Computed values

crystal  case  theory  remark  initial-state contribution to the In 1s binding energy shift from the average over In atoms in the defect-free film [eV]  ΔEB(In 1s, initial state) with respect to the same site in the defect-free cell [eV]
amorphous mixed oxide of indium, gallium and zinc in the atomic proportions 5:1:6  In atom (bonded to 6 O; 3.57 Å from the defect) at an O vacancy holding one H (charge +1; as H on metal; the missing O was bonded to 3 In and 1 Zn; nearest metals Zn at 2.0 Å, In at 2.3 Å, In at 2.4 Å, In at 2.8 Å and In at 2.8 Å)  r2SCAN meta-GGA  not checked against measurements; a learned potential made the glass; without the cell's charged background, about 0.2 eV higher per unit of positive charge; with the core hole its sign may differ  -0.47  -0.03
amorphous In2O3  In atom (bonded to 6 O; 2.81 Å from the defect) at interstitial H (charge -1; as a hydroxyl; nearest metals In at 2.5 Å, In at 2.6 Å, In at 2.7 Å, In at 2.8 Å and In at 2.9 Å)  r2SCAN meta-GGA  not checked against measurements; a learned potential made the glass; it may ionize in a larger cell; metals trap two of the electrons, and in HSE06 such forms are almost never as stable as charge +1; includes a lasting rearrangement of the glass; without the cell's charged background, about 0.2 eV higher per unit of positive charge; with the core hole its sign may differ  -0.26  -0.07
indium gallium oxide (amorphous, 2 In per 1 Ga)  In atom (bonded to 6 O; 2.54 Å from the defect) at interstitial H (charge +1; as a hydroxyl; nearest metals In at 2.5 Å, In at 2.6 Å, In at 2.8 Å, Ga at 2.9 Å and In at 3.0 Å)  r2SCAN meta-GGA  not checked against measurements; a learned potential made the glass; includes a lasting rearrangement of the glass; without the cell's charged background, about 0.2 eV higher per unit of positive charge; with the core hole its sign may differ  -0.34  0.06
indium gallium oxide (amorphous, 3 In per 1 Ga)  In atom (bonded to 5 O; to 4 O without the defect; 3.83 Å from the defect) at an O vacancy holding one H (charge +1; as H on metal; the missing O was bonded to 2 In and 2 Ga; nearest metals Ga at 1.9 Å, In at 2.3 Å, Ga at 2.4 Å, In at 2.5 Å and Ga at 3.4 Å)  r2SCAN meta-GGA  not checked against measurements; a learned potential made the glass; the structure isn't a minimum in HSE06; includes a lasting rearrangement of the glass; without the cell's charged background, about 0.2 eV higher per unit of positive charge; with the core hole its sign may differ  0.50  0.25
indium zinc oxide (amorphous, 1 In per 2 Zn)  In atom (bonded to 6 O; 3.29 Å from the defect) at an O vacancy holding one H (charge +1; as H on metal; the missing O was bonded to 2 In and 2 Zn; nearest metals Zn at 1.9 Å, In at 2.0 Å, Zn at 2.3 Å, In at 2.4 Å and Zn at 3.3 Å)  r2SCAN meta-GGA  not checked against measurements; a learned potential made the glass; without the cell's charged background, about 0.2 eV higher per unit of positive charge; with the core hole its sign may differ  -0.11  -0.07
amorphous In-Ga-Zn oxide (In:Ga:Zn = 10:1:1)  In atom (bonded to 5 O; to 7 O without the defect; 2.84 Å from the defect) at interstitial H (charge -1; as H on metal; nearest metals In at 1.9 Å, In at 2.1 Å, Ga at 2.3 Å, Ga at 2.6 Å and In at 2.8 Å)  r2SCAN meta-GGA  not checked against measurements; a learned potential made the glass; usually not the lowest form at this charge; without the cell's charged background, about 0.2 eV higher per unit of positive charge; with the core hole its sign may differ  0.38  0.29
indium zinc oxide (amorphous, 2 In per 1 Zn)  In atom (bonded to 5 O; to 6 O without the defect; 2.45 Å from the defect) at an O vacancy (charge 0; the missing O was bonded to 3 In and 1 Zn; nearest metals In at 2.0 Å, In at 2.1 Å, In at 2.5 Å, Zn at 2.8 Å and In at 3.0 Å)  r2SCAN meta-GGA  not checked against measurements; a learned potential made the glass; it may ionize in a larger cell; with the core hole its sign may differ  0.40  0.11
amorphous mixed oxide of indium, gallium and zinc in the atomic proportions 2:1:2  In atom (bonded to 5 O; to 4 O without the defect; 2.67 Å from the defect) at two interstitial H from a split H2 (charge 0; as one H on metal and a hydroxyl; the metals nearest to either H are Zn at 1.6 Å, In at 2.7 Å, In at 2.8 Å, Zn at 2.8 Å and In at 3.1 Å)  r2SCAN meta-GGA  not checked against measurements; a learned potential made the glass; with the core hole its sign may differ  0.01  0.34
amorphous mixed oxide of indium, gallium and zinc in the atomic proportions 2:1:3  In atom (bonded to 5 O and 1 H; to 6 O without the defect; 1.82 Å from the defect) at interstitial H (charge -1; as H on metal; nearest metals Zn at 1.7 Å, In at 1.8 Å, Zn at 2.7 Å, Zn at 2.8 Å and Zn at 3.0 Å)  r2SCAN meta-GGA  not checked against measurements; a learned potential made the glass; usually not the lowest form at this charge; includes a lasting rearrangement of the glass; without the cell's charged background, about 0.2 eV higher per unit of positive charge; with the core hole its sign may differ  -0.52  -0.23
amorphous mixed oxide of indium, gallium and zinc in the atomic proportions 1:3:2  In atom (bonded to 5 O; to 6 O without the defect; 2.15 Å from the defect) at an O vacancy (charge +2; the missing O was bonded to 1 In, 2 Ga and 1 Zn; nearest metals In at 2.1 Å, Zn at 2.3 Å, Ga at 2.4 Å, Ga at 2.4 Å and In at 2.8 Å)  r2SCAN meta-GGA  not checked against measurements; a learned potential made the glass; without the cell's charged background, about 0.2 eV higher per unit of positive charge; with the core hole its sign may differ  0.17  0.20
indium zinc oxide (amorphous, 1 In per 5 Zn)  In atom (with a share of the trapped electrons; neighbours O at 2.11, 2.21, 2.21 and 2.57 Å; nearest metal Zn at 2.55 Å; 3.24 Å from the defect) at interstitial H (charge -1; as a hydroxyl; nearest metals Zn at 2.4 Å, Zn at 2.4 Å, Zn at 2.7 Å, Zn at 2.7 Å and Zn at 3.0 Å)  r2SCAN meta-GGA  not checked against measurements; a learned potential made the glass; it may ionize in a larger cell; metals trap two of the electrons, and in HSE06 such forms are almost never as stable as charge +1; includes a lasting rearrangement of the glass; without the cell's charged background, about 0.2 eV higher per unit of positive charge; with the core hole its sign may differ  0.35  0.16
amorphous In-Ga-Zn oxide (In:Ga:Zn = 5:1:3)  In atom (bonded to 5 O; 2.97 Å from the defect) at two interstitial H from a split H2 (charge 0; as one H on metal and a hydroxyl; the metals nearest to either H are Zn at 1.7 Å, Zn at 2.0 Å, In at 2.5 Å, In at 2.6 Å and In at 2.6 Å)  r2SCAN meta-GGA  not checked against measurements; a learned potential made the glass; with the core hole its sign may differ  0.36  0.06